Computed values

Q: What does r²SCAN give for B$_2$Co$_3$Zr in P6/mmm, hexagonal?
A: The formation enthalpy is -0.47 eV per atom.

Task: estimate the r2SCAN+rVV10 result for InS$_5$Sr$_2$Te in Cmc2$_1$, orthorhombic.
Answer: formation enthalpy -1.27 eV per atom

Task: estimate the r²SCAN result for MnPd4Bi in C2/m.
Answer: formation enthalpy -0.29 eV per atom

Q: What does r²SCAN give for AgAl$_3$Sc$_{12}$ in P4/mmm, tetragonal?
A: The formation enthalpy is -0.20 eV per atom.

Task: estimate the r²SCAN result for MoW in Cmme, orthorhombic.
Answer: formation enthalpy 0.00 eV per atom

Task: estimate the r2SCAN+rVV10 result for Li$_2$Np$_3$Se$_6$Tl in C2/m, monoclinic.
Answer: formation enthalpy -1.54 eV per atom

Task: estimate the r²SCAN result for CrInS$_3$Zr in Cmcm, orthorhombic.
Answer: formation enthalpy -1.14 eV per atom

Task: estimate the r2SCAN+rVV10 result for Ba4GeSiS8 in Pmc21.
Answer: formation enthalpy -1.82 eV per atom

Q: What does r²SCAN give for LiHC$_2$O$_2$ in P$\bar{1}$, triclinic?
A: The formation enthalpy is -1.11 eV per atom.

Q: What does r2SCAN+rVV10 give for Pa$_3$Se$_8$Tl$_2$ in C2/m, monoclinic?
A: The formation enthalpy is -1.26 eV per atom.

Q: What does r²SCAN give for CrPt$_6$Sc in P4/mmm, tetragonal?
A: The formation enthalpy is -0.71 eV per atom.

Task: estimate the r²SCAN result for TiNb6Mo2 in C2/m.
Answer: formation enthalpy -0.05 eV per atom

Q: What does r²SCAN give for Li$_7$S$_6$U in R3, rhombohedral?
A: The formation enthalpy is -1.54 eV per atom.

Task: estimate the r²SCAN result for yttrium metaborate in Ibam, orthorhombic.
Answer: formation enthalpy -2.97 eV per atom

Task: estimate the r²SCAN result for Ga$_3$IrLa$_3$Si$_2$ in P$\bar{6}$2m, hexagonal.
Answer: formation enthalpy -0.76 eV per atom

Q: What does r²SCAN give for AsHfV in Pnma, orthorhombic?
A: The formation enthalpy is -0.89 eV per atom.

Task: estimate the r²SCAN result for AuLa$_2$PdPt in P2$_1$/m, monoclinic.
Answer: formation enthalpy -0.95 eV per atom

Q: What does r²SCAN give for IrZn$_{16}$Zr$_2$ in R3m, rhombohedral?
A: The formation enthalpy is -0.22 eV per atom.

Task: estimate the r²SCAN result for BiCs$_2$F$_6$Rb in Fm$\bar{3}$m, cubic.
Answer: formation enthalpy -2.82 eV per atom

Q: What does r2SCAN+rVV10 give for Cs2MgTiS4 in Fddd?
A: The formation enthalpy is -1.62 eV per atom.

Task: estimate the r²SCAN result for RhDyGe2 in No. 71.
Answer: formation enthalpy -0.90 eV per atom

Q: What does r2SCAN+rVV10 give for Y4SnTe2Se in P2/m?
A: The formation enthalpy is -1.57 eV per atom.

Q: What does r²SCAN give for Ga$_{10}$Ru$_3$Yb$_2$ in P4/mbm, tetragonal?
A: The formation enthalpy is -0.52 eV per atom.

Q: What does r²SCAN give for Fe$_2$ORaS$_2$ in Pmmn, orthorhombic?
A: The formation enthalpy is -1.44 eV per atom.